Calculated properties

Formula & Symmetry & Method & Result \\
\hline
trigonal BiScSbO$_{6}$ & P-31c & r2SCAN & maximum ρλ over the transport axes 43.2 ×10⁻¹⁶ Ω m² \\
tetragonal CrIr$_{2}$Zn$_{2}$ & I4/mmm & r2SCAN & maximum ρλ over the transport axes 25.9 ×10⁻¹⁶ Ω m² \\
C14 LuMg2 & P63/mmc & r2SCAN & maximum ρλ over the transport axes 15.0 ×10⁻¹⁶ Ω m² \\
orthorhombic Ba$_{3}$Sn$_{2}$Ge$_{2}$ & Immm & r2SCAN & maximum ρλ over the transport axes 83.4 ×10⁻¹⁶ Ω m² \\
Mg8CuAu2 & Immm & r2SCAN & maximum ρλ over the transport axes 14.9 ×10⁻¹⁶ Ω m² \\
Ta2ZnAl3 & P63/mmc & r2SCAN & maximum ρλ over the transport axes 21.2 ×10⁻¹⁶ Ω m² \\
hexagonal Ta$_{4}$AuGaC$_{2}$ & P-6m2 & r2SCAN & maximum ρλ over the transport axes 73.3 ×10⁻¹⁶ Ω m² \\
triclinic Sr$_{8}$Rh$_{2}$Pd & P-1 & r2SCAN & maximum ρλ over the transport axes 50.7 ×10⁻¹⁶ Ω m²; spin polarization of the current 5 % \\
FeRhIr2 & Pmm2 & r2SCAN & maximum ρλ over the transport axes 17.7 ×10⁻¹⁶ Ω m² \\
tetragonal Zr$_{2}$CrPt & P4/mmm & r2SCAN & maximum ρλ over the transport axes 15.0 ×10⁻¹⁶ Ω m²; spin polarization of the current -10 % \\
tetragonal LaRhSb & I4$_{1}$md & r2SCAN+rVV10 & maximum ρλ over the transport axes 39.7 ×10⁻¹⁶ Ω m² \\
tetragonal Ta$_{5}$GaSn$_{2}$ & I4/mcm & r2SCAN & maximum ρλ over the transport axes 27.2 ×10⁻¹⁶ Ω m² \\
orthorhombic CaCuGa & Imm2 & r2SCAN & maximum ρλ over the transport axes 28.8 ×10⁻¹⁶ Ω m² \\
monoclinic Ti$_{6}$C$_{5}$O & C2/m & r2SCAN & maximum ρλ over the transport axes 14.5 ×10⁻¹⁶ Ω m² \\
rhombohedral BaMg$_{2}$Ga$_{4}$Al & R-3m & r2SCAN & maximum ρλ over the transport axes 51.8 ×10⁻¹⁶ Ω m² \\
orthorhombic Ge$_{3}$AsTe$_{4}$ & Imm2 & r2SCAN+rVV10 & maximum ρλ over the transport axes 22.2 ×10⁻¹⁶ Ω m² \\
Ce2PdCuSb4 & P-4m2 & r2SCAN+rVV10 & maximum ρλ over the transport axes 44.3 ×10⁻¹⁶ Ω m² \\
hexagonal Pd$_{3}$Au$_{3}$InAl$_{2}$ & P-62m & r2SCAN & maximum ρλ over the transport axes 17.6 ×10⁻¹⁶ Ω m² \\
monoclinic Eu$_{2}$O$_{2}$Br & C2/m & r2SCAN & maximum ρλ over the transport axes 240 ×10⁻¹⁶ Ω m²; spin polarization of the current 100 % \\
hexagonal Y$_{6}$NiGa$_{2}$ & P-62m & r2SCAN & maximum ρλ over the transport axes 71.4 ×10⁻¹⁶ Ω m²; spin polarization of the current 6 % \\
monoclinic Ag$_{2}$Au$_{5}$Al$_{3}$ & C2/c & r2SCAN & maximum ρλ over the transport axes 19.0 ×10⁻¹⁶ Ω m² \\
monoclinic Cs$_{5}$IrO$_{6}$ & C2/m & r2SCAN & maximum ρλ over the transport axes 304 ×10⁻¹⁶ Ω m²; spin polarization of the current 100 % \\
SrPdZn3 & Cmcm & r2SCAN & maximum ρλ over the transport axes 21.0 ×10⁻¹⁶ Ω m² \\
Mg2Ni3Ge & R-3m & r2SCAN & maximum ρλ over the transport axes 25.4 ×10⁻¹⁶ Ω m² \\
LaPdCuGe2 & I-4m2 & r2SCAN & maximum ρλ over the transport axes 16.4 ×10⁻¹⁶ Ω m² \\
monoclinic La$_{3}$ZnSn$_{3}$ & C2/m & r2SCAN & maximum ρλ over the transport axes 79.0 ×10⁻¹⁶ Ω m²; spin polarization of the current -9 % \\
Y4Pt3Si & Pmm2 & r2SCAN & maximum ρλ over the transport axes 57.5 ×10⁻¹⁶ Ω m² \\
hexagonal Mn$_{2}$CuZn$_{6}$ & P6/mmm & r2SCAN & maximum ρλ over the transport axes 19.8 ×10⁻¹⁶ Ω m² \\
Ba2RhPtGa & P4/nmm & r2SCAN & maximum ρλ over the transport axes 69.2 ×10⁻¹⁶ Ω m² \\
rhombohedral EuZrAs$_{2}$ & R-3m & r2SCAN & maximum ρλ over the transport axes 97.7 ×10⁻¹⁶ Ω m² \\
YRhC2 & Amm2 & r2SCAN & maximum ρλ over the transport axes 48.3 ×10⁻¹⁶ Ω m² \\
orthorhombic CsCuAm$_{2}$S$_{4}$ & Cmcm & r2SCAN+rVV10 & maximum ρλ over the transport axes 99.5 ×10⁻¹⁶ Ω m²; spin polarization of the current 100 % \\